Calculated properties

Within r2SCAN+rVV10, the reaction In-O-H* + ZnEt2 → In-O-ZnEt* + C2H6 (next cycle's ligand exchange; following O-H* + InMe3 → O-InMe2* + CH4 and then O-InMe2* + H2O → O-InMe(OH)* + CH4 and then O-InMe(OH)* + H2O → O-In(OH)2* + CH4; the grafted In is bonded to one O and one OH of the surface) on α-cristobalite SiO₂(101) with a single-silanol density of 4.9 nm⁻² (1.63 nm² cell) (remark: not checked against measurements; the starting surface has a lower form) is found to have an E_ads before reaction (negative = bound) of -0.78 eV.